Simulation summary

Formula, Space group, System, Theory, Isotropic ¹⁴N hyperfine coupling a [MHz], Axial ¹⁴N hyperfine coupling b (A∥ = a + 2b) [MHz], Quadrupole coupling eQVzz/h of ¹⁴N [MHz], Net spin on the atom (in its Voronoi cell) [electrons]
wurtzite AlN, P63mc, "Os on Al's site, charge +3, spin 1, about C3v symmetry, nucleus: N with 1 Os at 1.86 Å and 3 Al at 2.00 to 2.03 Å, 1.86 Å from the atom with the most spin, mean of 3 alike", PBEsol on HSE06 geometries, -0.13, -2.03, 1.44, 0.150